gas-phase dissociative ionization e⁻ + HfCp(NMe2)2 → Hf(NMe2)2⁺ + Cp + 2 e⁻ / r2SCAN-D4//ωB97X-D3(BJ) (remark: not checked against measurements) / thermodynamic threshold energy at 0 K 9.83 eV
Nb7B6C3 (space group Cmmm), r2SCAN structure, axes a < c < b / r2SCAN / product of bulk resistivity and electron mean free path for current along a, with constant mean free path 19.3 ×10⁻¹⁶ Ω m² / (ρ₀λ)_b, constant mean free path 49.6 ×10⁻¹⁶ Ω m² / ρ₀λ product along c (constant mean free path approximation) 20.3 ×10⁻¹⁶ Ω m² / resistivity × mean free path (constant MFP, based on direction-averaged conductivity) 24.8 ×10⁻¹⁶ Ω m²
orthorhombic Ni-Al compound Ni5Al3 (space group Cmmm), Cl(Ni), 4e Ni sublattice, a axis shorter than b axis / RPBE + defect scattering theory (remark: not checked against measurements) / Tr(Δρ0)/(3c) (c → 0) 43.4 μΩ cm per at.%
diamond-cubic Ge, Ga(Ge), lowest-energy configuration for each charge state / HSE06 / ΔEf (q = -1, EF = E_VBM) at a hydrostatic volume change ΔV/V0 = -1.5% 8 meV / ΔEf (q = -1, EF = E_VBM) at a hydrostatic volume change ΔV/V0 = +1.5% -9 meV / E_form(ε_biax = -2%) − E_form(ε_biax = 0), (001) plane, q = -1, EF = EV -90 meV / E_form(ε_biax = +2%) − E_form(ε_biax = 0), (001) plane, q = -1, EF = EV -195 meV / formation energy relative to the unstrained crystal at -1% strain under [110] uniaxial stress, charge -1, Fermi energy at the valence band edge -65 meV / formation energy relative to the unstrained crystal at +1% strain under [110] uniaxial stress, charge -1, Fermi energy at the valence band edge -47 meV
InGaZnO4 in the amorphous phase, In atom (bonded to 4 O and 1 H; to 6 O without the defect; 1.95 Å from the defect) at an O vacancy holding two H (charge 0; as two H on metals; the missing O was bonded to 3 In and 1 Zn; nearest metals In at 2.1 Å, In at 2.3 Å, Zn at 2.3 Å, In at 2.4 Å and Zn at 2.9 Å) / HSE06 on r2SCAN geometries (remark: such values missed their lab check, which had only other elements; a learned potential made the glass; includes a lasting rearrangement of the glass) / ¹¹⁵In quadrupolar coupling constant C_Q -218 MHz
polar orthorhombic (Pca21) Hf0.25Zr0.75O2 with Ce on 6.25% of the cation sites, stress-free, one quasi-random Zr23Hf7Ce2O64 cell / r2SCAN+rVV10 (remark: not checked against measurements) / mean optical dielectric constant 5.12
reactant complex of the gas-phase ligand exchange AlH(CH3)2 + SiH3N(CH3)2 → AlH(N(CH3)2)(CH3) + SiH3CH3, spin-zero state / ωB97X-D3(BJ) / entropy difference ΔS vs. free reactants (298 K, 1 bar) -196.7 J/(mol K) / sum of Hirshfeld charges on the atoms of the first reactant -0.29 e
initially clean, siloxane-terminated α-quartz SiO2(0001) with 3.5 O/nm² replaced by F (2 F per O), reaction O(surface) + 2 HF(g) → 2 F(surface) + H2O(g), 1.44 nm² surface cell / rev-vdW-DF2//r2SCAN+rVV10 (remark: not checked against measurements; a rebuilt layer, which a real surface needn't reach) / mean reaction energy between zero coverage and this coverage -1.56 eV / mean ΔE_rxn from 2.8 nm⁻² up to this coverage -2.75 eV
SiCl3CH3* → CH3* + SiCl3* on Si-terminated C54-TiSi2(111) / harmonic transition-state theory on RPBE//rev-vdW-DF2 / log10 of the backward rate constant in site⁻¹ s⁻¹ at 300 °C and unit coverages -4.3 / log10 of the reaction probability per gas-surface collision at 300 °C -25.6
the reaction Rh(acac)(CO)2* + H* → Rh(CO)2* + Hacac* on Si-terminated MnP-type RhSi(011) (axes b < a < c), Hacac: acetylacetone (enol), acac: acetylacetonate / harmonic transition-state theory on r2SCAN+rVV10//rev-vdW-DF2 (remark: the same calculation in rev-vdW-DF2 missed its lab check on barriers; only an estimate, as no saddle converged) / common logarithm of the rate constant of the forward reaction in s⁻¹ per site, at 200 °C and unit coverages 5.8 / common logarithm of the rate constant of the forward reaction in s⁻¹ per site, at 300 °C and unit coverages 7.1 / common logarithm of the rate constant of the forward reaction in s⁻¹ per site, at 400 °C and unit coverages 8.1 / log10 of the backward rate constant in site⁻¹ s⁻¹ at 300 °C and unit coverages 4.8
interstitial H in the Pt(111) subsurface, 2.1 H/nm², most stable site at depth ≤ 2.15 Å / rev-vdW-DF2 / maximum host-atom displacement 0.38 Å / lattice distortion energy of the host 0.35 eV
free-standing (0001) film of 6 cation layers cut from layered hexagonal (P63/mmc) GaN, indices in the a, b, c = 3.3, 3.3, 4.7 Å setting, adsorbate-free / one-shot HSE06 on r2SCAN+rVV10 orbitals and geometries (remark: not checked against measurements) / specific surface energy (mean of both faces) 0.32 J/m^2 / E − E_bulk(wurtzite, P63mc) 557.8 meV per cation / energy of the crystal that it was cut from relative to the bulk wurtzite (P63mc) phase 494.8 meV per cation
the reaction Al(C2H5)Cl* → AlCl* + C2H5* on Al/Sc-terminated Al3Sc(111) / harmonic transition-state theory on rev-vdW-DF2 (remark: this method missed its lab check on barriers) / log10 of the forward rate constant in s⁻¹ at 200 °C 0.7 / log10 of the forward rate constant in s⁻¹ at 300 °C 2.6 / log10 of the forward rate constant in s⁻¹ at 400 °C 4.0 / log10 of the backward rate constant in site⁻¹ s⁻¹ at 300 °C and unit coverages 6.0
bare tungsten(110), reaction [C2H5S]* + MoCl5 → Cl* + [C2H5S]MoCl4 at a full inhibitor layer of ethanethiol (bound by EtSH → C2H5S* + ½ H2; 6.1 per nm²), 1.48 nm² supercell / optB88-vdW//r2SCAN+rVV10 (remark: not checked against measurements; the adsorbed precursor is ionized, so this holds only at about one per cell) / surface reaction barrier starting from the adsorbed state 2.31 eV
gas-phase reaction CH3NC(CH3)NCH2 → CH3NCCH2 + CH2NH / rev-vdW-DF2//PBE0-D3(BJ) (remark: not checked against measurements) / 298 K enthalpy of reaction 122.0 kJ/mol
reaction TiCpCl* → Ti(Cp)* + Cl* on Al-terminated Al3Ti(110) / harmonic transition-state theory on RPBE//rev-vdW-DF2 / log10 of the forward rate constant in s⁻¹ at 200 °C 10.0 / log10 of the forward rate constant in s⁻¹ at 300 °C 10.5 / log10 of the forward rate constant in s⁻¹ at 400 °C 10.9 / log10 of the backward rate constant in site⁻¹ s⁻¹ at 300 °C and unit coverages 9.0